## Ti2N (P42/mnm), interstitial S, most stable site, S takes a site of N and pushes that atom out, S next to 6 Ti, host N displaced off the lattice sites
r2SCAN meta-GGA results
minimum S-Ti distance: 2.23 angstrom
distance from S to the nearest ideal N lattice site (vacant): 0.03 angstrom